Simulation summary

formula; space group; case; functional; remark; result
tetragonal La2MoO6; I4_1/acd; Zr replacing La; r²SCAN with HSE06 band edges; further charges may be stable; "unpaired electrons (charge +1) 0.00; unpaired electrons (charge 0) 1"
monoclinic AgZnGaTe3; Cm; Te vacancy, Wyckoff site 2a, (x, y, z) = (0.5, 0, 0.73), atomic chemical potentials minimizing the defect formation energy; r²SCAN+rVV10 with HSE06 band edges; -; formation energy with Fermi level in mid gap 1.77 eV
indium(III) phosphide (InP); -; Hf_i diffusion, zinc-blende, net charge +4; HSE; -; migration barrier (in all three dimensions) 2.55 eV
Zr5Sn3P; P63/mcm; (10-11) surface, ending in half a plane of Zr2P over ZrSn; r²SCAN; -; work function 3.7 eV
monoclinic hafnia; -; Al replacing Hf complexed with F replacing O; HSE; shallow levels aren't counted; lowest stable charge 0 e
alpha-quartz germania; P3_121; Hf replacing Ge complexed with a Ge vacancy; r²SCAN; "Hf_Ge–v_Ge(-2) can rearrange into a lower defect; v_Ge can rearrange into a lower defect"; binding energy (positive if they attract) (Hf_Ge(0) + v_Ge(-2) → Hf_Ge–v_Ge(-2)) 1.56 eV
orthorhombic CsErZnSe3; Cmcm; F replacing Se, 8f lattice site located at 0, 0.38, 0.56; r²SCAN+rVV10 with HSE06 band edges; -; "zero phonon line (hole capture at charge -1) 1.96 eV; relaxation energy (hole capture at charge -1) 0.88 eV; mean phonon energy (hole capture at charge -1) 21 meV; lower bound on the Huang Rhys factor (hole capture at charge -1) 42.4; classical barrier to nonradiative capture (hole capture at charge -1) 0.33 eV; emission peak if radiative (hole capture at charge -1) 1.08 eV"
tetragonal copper aluminium diselenide (CuAlSe2); P4_2/m; (101) facet, Se-terminated, with AlSe beneath, from the bulk band edges; HSE; -; ionization potential 6.5 eV
monoclinic NaPbB5O9; P2_1/c; B vacancy, site multiplicity 4, Wyckoff letter e, coordinates 0.41 0.56 0.13; HSE; -; "transition level above valence band (-1/-3) 3.12 eV; transition level below conduction band (-1/-3) 2.83 eV"
rhombohedral LiTbSe2; R-3m; (10-17) facet, terminated by a half layer of Li, with Se beneath; r²SCAN; 4f levels left out; tensile surface stress averaged over directions 0.3 N/m
monoclinic ordered SiSe1.5S0.5; Cm; (20-1) facet, Se-terminated, with S beneath, from the bulk band edges; r²SCAN+rVV10; -; ionization potential 6.0 eV
orthorhombic Y3Pt2Si2; Cmcm; (021) facet, Y-terminated, with YSi beneath; r²SCAN; -; work function 2.8 eV
BaBPO5; P3221; (10-10) surface, ending in half a plane of O over half a plane of O and BaP, from the bulk band edges; r²SCAN; -; electron affinity 0.8 eV
trigonal BaMgNiF6; P-31c; (10-11) facet, F-terminated, with F and Ni beneath, from the bulk band edges; HSE; -; ionization potential 8.0 eV
orthorhombic ordered Ga0.2Al0.8Sb; Imm2; Sb-on-Al antisite, Wyckoff position 4d (0, 0.4, 0.0); r²SCAN+rVV10 with HSE06 band edges; -; "unpaired electrons (charge +2) 0.00; unpaired electrons (charge +1) 1; unpaired electrons (charge 0) 0.00; unpaired electrons (charge -1) 1; unpaired electrons (charge -2) 0.00"
monoclinic potassium neodymium tungstate (KNdW2O8); C2/m; (11-1) facet, O-terminated, with O beneath, from the bulk band edges; r²SCAN; 4f levels left out; electron affinity 3.3 eV